Computed values

Calculations on K₄Ce₃S₈ (potassium cerium sulfide) in R-3m with DFT (r2SCAN) yield a r2SCAN gap without the coupling of 1.23 eV.
With DFT (r2SCAN), we obtain for U₆Fe₁₆Si₇C in Fm-3m an energy of formation of -0.2 eV/atom.
With DFT (r2SCAN), we obtain for Li₂NiAl₈ intermetallic in P4/mmm a unscreened plasma energy of free electrons of 6.04 eV, a least unscreened plasma energy over polarisations of 5.26 eV, a lowest plasmon of 15.40 eV, a plasmonic quality −ε1/ε2 at 633 nm of 0.64, a sunlight absorbed by an opaque piece of 26 % and a daylight through a 10 nm film of 14 %.
Calculations on AgAs2 in P21/c with DFT (r2SCAN) yield an elastic constant (C44) of 27.5 GPa, an elastic constant (C55) of 31.6 GPa, an elastic constant (C66) of 24.5 GPa, an elastic constant (C15) of 1.3 GPa, an elastic constant (C25) of -4.7 GPa and an elastic constant (C35) of -15.4 GPa.
With DFT (r2SCAN), we obtain for TaNb₂W₃ intermetallic in P4/mmm a states at the Fermi level per eV per atom of its element (Ta 5d) of 0.47, a states at the Fermi level per eV per atom of its element (Nb 4d) of 0.47 and a states at the Fermi level per eV per atom of its element (W 5d) of 0.63.
With r2SCAN+rVV10, we obtain for Na3Mg2UTe6 in C2/m an energy above hull of 11 meV/atom, a cohesive energy of 3.38 eV/atom, a density of 5.27 g/cm³ and a formation energy with spin-orbit coupling of -1.048 eV/atom.
With r2SCAN+rVV10, we obtain for ZrSe5 in Cmcm a mean Bader charge (Zr) of 1.92 e and a mean Bader charge (Se) of -0.38 e.
Calculations on AgIn(SO4)2 in C2/m with DFT (r2SCAN) yield a mean electron mass of 0.50 m_e.
With DFT (r2SCAN), we obtain for Co₉Ge₄B₂ in I-42m an electrons per atom (filled shells, B 2p) of 2.7 and a band centre from the Fermi level (filled shells, B 2p) of -5.11 eV.
With DFT (r2SCAN), we obtain for Na₃Mg(CO₃)(PO₄) in P2₁/m a field gradient Vzz (Mg) of 0.57 ×10²¹ V/m², a field gradient's asymmetry (Mg) of 0.21, a quadrupole coupling size (Mg) of 2.76 MHz, a highest NQR line (Mg) of 0.821 MHz, a field gradient Vzz (C) of 3.05 ×10²¹ V/m² and a field gradient's asymmetry (C) of 0.02.
With DFT (r2SCAN), we obtain for TaVGe4 in C2/m a plasma frequency of 5.03 eV, a rms Fermi velocity of 6.79 ×10⁵ m/s, a resistivity times mean free path of 14.0 ×10⁻¹⁶ Ω m², a lowest plasma frequency of 3.99 eV, a highest plasma frequency of 5.49 eV and a resistivity times mean free path along best axis of 12.0 ×10⁻¹⁶ Ω m².
Calculations on Ti₅Ru₆Ga intermetallic in Immm with DFT (r2SCAN) yield an absorption of a small sphere in water (400 to 700 nm) of 6.5 μm²/μm³ and an absorption of a small sphere in water (700 to 1350 nm) of 1.8 μm²/μm³.